First-principles data

We ran HSE06 on r²SCAN geometries on 3C-SiC (space group F-43m) with 1.56% of the C atoms replaced by As (7.6×10²⁰ cm⁻³) (without spin-orbit coupling, periodic arrangement of neutral dopant atoms, undoped bulk r2SCAN cell dimensions) (remark: not checked against measurements) and found that its number of conduction-band electrons per donor is 1 and its computed undoped band-gap energy Eg0 is 2.223 eV.